DFT results

According to HSE06 hybrid DFT, the complex formed by a La vacancy defect and interstitial H in A-lanthana has a binding energy (positive if they attract) (v_La(-3) + H_i(+1) → v_La–H_i(-2)) of 1.38 eV and a binding energy (positive if they attract) (v_La(-3) + H_i(-1) → v_La–H_i(-4)) of -0.17 eV. According to HSE06 hybrid DFT, F on O's site next to In on Ga's site in beta-Ga2O3 in C2/m has a binding energy (positive if they attract) (Fermi level at the host's own trapped hole's level) of 0.00 eV, a binding energy (positive if they attract) (Fermi level at mid-gap) of 0.00 eV, a binding energy (positive if they attract) (Fermi level at the conduction band's bottom) of 0.00 eV and a binding energy (positive if they attract) (between neutral defects) of 0.00 eV. According to PBE0, the complex formed by Si-site As and interstitial H in low quartz (silicon dioxide) (remark: As_Si–H_i(+2) is lower with its parts further apart) has a binding energy (positive if they attract) (As_Si(+1) + H_i(+1) → As_Si–H_i(+2)) of -1.41 eV. According to r2SCAN meta-GGA, Hf on Zr's site next to a vacancy of Zr in monoclinic ZrO2 in P21/c (remark: the host may rearrange around Hf_Zr–v_Zr(0); Hf_Zr–v_Zr can rearrange into a lower defect; the host may rearrange around v_Zr(0); v_Zr can rearrange into a lower defect) has a binding energy (positive if they attract) (Hf_Zr(0) + v_Zr(0) → Hf_Zr–v_Zr(0)) of 0.02 eV. According to HSE06 hybrid DFT, the complex formed by Hf-site Ta and interstitial N in monoclinic hafnia in P2_1/c, monoclinic (remark: Ta_Hf–N_i(-2) can rearrange into a lower defect; Ta_Hf–N_i can rearrange into a lower defect; N_i(-3) can rearrange into a lower defect; the host may rearrange around N_i(-3); N_i can rearrange into a lower defect) has a binding energy (positive if they attract) (Ta_Hf(+1) + N_i(-3) → Ta_Hf–N_i(-2)) of 1.10 eV. At the HSE06 hybrid DFT level, the complex formed by Al-site Ga and Al-site Si in theta-aluminum oxide shows a binding energy (positive if they attract) (Fermi level at the valence band's top) of 0.03 eV, a binding energy (positive if they attract) (Fermi level at mid-gap) of 0.03 eV, a binding energy (positive if they attract) (Fermi level at the conduction band's bottom) of 0.83 eV and a binding energy (positive if they attract) (between neutral defects) of 0.27 eV. At the HSE06 hybrid DFT level, the complex formed by Hf-site Al and Zr-site Al in monoclinic HfZrO4 (HZO) in Pc, monoclinic (chemically ordered alloy) shows a binding energy (positive if they attract) (Al_Hf(-1) + Al_Zr(-1) → Al_Hf–Al_Zr(-2)) of 0.19 eV. At the HSE06 hybrid DFT level, the complex formed by a substitutional B impurity and interstitial Mn in diamond cubic silicon in Fd-3m, cubic shows a binding energy (positive if they attract) (B_Si(-1) + Mn_i(+2) → B_Si–Mn_i(+1)) of 0.99 eV and a binding energy (positive if they attract) (B_Si(-1) + Mn_i(+1) → B_Si–Mn_i(0)) of 0.61 eV. According to HSE06 hybrid DFT, the complex formed by Ga-site Li and N-site O in wurtzite gallium(III) nitride in P6_3mc, hexagonal has a binding energy (positive if they attract) (Li_Ga(0) + O_N(+1) → Li_Ga–O_N(+1)) of 0.85 eV, a binding energy (positive if they attract) (Li_Ga(-1) + O_N(+1) → Li_Ga–O_N(0)) of 1.28 eV and a binding energy (positive if they attract) (Li_Ga(-2) + O_N(+1) → Li_Ga–O_N(-1)) of 1.73 eV.